monoclinic ZrO2 (P21/c), Al on Zr's site next to Y on Zr's site, charge -1, spin 1/2, about C1 symmetry, nucleus: Zr with 7 O at 2.05 to 2.28 Å, 6.76 Å from the atom with the most spin
functional: DD-PBE0 on HSE06 geometries
remark: this charge is never the stable one; the isotropic part lacks core polarization
⁹¹Zr anisotropic hyperfine coupling constant b (A∥ = a + 2b): -0.25 MHz